First-principles data

O interstitial near the amorphous Al₂O₃/bixbyite In₂O₃(001) interface, 0.0 Å into the amorphous Al2O3 from interface 2, bonded to 1 Al + 1 In + 1 O at charge +2, bonded to 4 In at charge -2 by HSE (remark: one site in one model; one charge is only metastable; the defect moves or rebonds away from this site; its depth differs with its charge; this method missed its lab check) -> transition level above valence band of bixbyite In2O3 (0/-1) 3.10 eV, transition level below conduction band of bixbyite In2O3 (0/-1) -0.50 eV, transition level above valence band of amorphous Al2O3 (0/-1) 2.64 eV, transition level below conduction band of amorphous Al2O3 (0/-1) 2.80 eV, transition level above valence band of bixbyite In2O3 (0/-2) 2.63 eV, transition level below conduction band of bixbyite In2O3 (0/-2) -0.03 eV